Simulation summary

| formula | symmetry | method | remark | alloy formation enthalpy from the Pm parent compounds KNaH<sub>2</sub>S<sub>2</sub> and KNaH<sub>2</sub>Se<sub>2</sub> [meV atom⁻¹] |
|---|---|---|---|---|
| KNaH<sub>2</sub>SeS | Pm | PBE0+D3(BJ) | doubtful: it includes the strain energy of another functional's geometry | 5.992 |
| K<sub>2</sub>Na<sub>2</sub>H<sub>4</sub>SeS<sub>3</sub> | Cm | PBE0+D3(BJ) | doubtful: it includes the strain energy of another functional's geometry | -1.134 |